Q: What does r2SCAN+U give for MnZn$_3$O$_4$ (space group I$\bar{4}$2m)?
A: The hole mass (in the ab plane) is 1.8 m_e and the hole mass (along c) is 3.2 m_e.

Q: What does r2SCAN give for Ca3Pt3Ga (space group Cmcm)?
A: The elastic constant (C11) is 131 GPa, the elastic constant (C12) is 61.1 GPa, the elastic constant (C13) is 61.2 GPa, the elastic constant (C22) is 98.0 GPa, the elastic constant (C23) is 59.9 GPa and the elastic constant (C33) is 111 GPa.